Calculated properties

Within DFT (PBE), a two-dimensional (2D) nanosheet of tin monoxide (+0.5% biaxial strain in its plane) is found to have an electron affinity of 2.82 eV.
A two-dimensional (2D) nanosheet of cadmium iodide (-1% biaxial strain in its plane) was studied in PW91, where its electron affinity equals 3.97 eV.
Within DFT (PBE), a sheet of AlN (+1.6% uniaxial strain along a shortest lattice vector, other dimensions held) is found to have an electron affinity of 2.49 eV.
A two-dimensional (2D) nanosheet of phosphorus triiodide was studied in DFT (PBE), where its electron affinity equals 3.98 eV.
Within DFT (PBE), a two-dimensional (2D) nanosheet of PtZrSSe3 (remark: doubtful) is found to have an electron affinity of 4.83 eV.
Within DFT (PBE), a sheet of GeSb2Te4 (remark: doubtful) is found to have an electron affinity of 4.91 eV.
Within PBE+D3(BJ), a sheet of Ga2SeS (+1% uniaxial strain along a shortest lattice vector) (remark: doubtful) is found to have an electron affinity of 3.76 eV.
Within HSE06 hybrid DFT, a sheet of ScSbTe3 (remark: doubtful) is found to have an electron affinity of 3.29 eV.